Computed values

## freestanding rutile-type TiO2 (P42/mnm) nanosheet with (110) faces and a thickness of 6 cation layers, 2×1 cell, bare, doped with 1 Ba for Ti and 1 O vacancy per 38 Å² cell, dopants in the outermost cation layer
r2SCAN+rVV10 results
remark: not checked against measurements
solution energy (taking up rock-salt BaO and giving off rutile TiO2): -0.508 eV per Ba
doping-induced change in the vacuum level difference (dopant-side surface minus opposite surface): -1.28 eV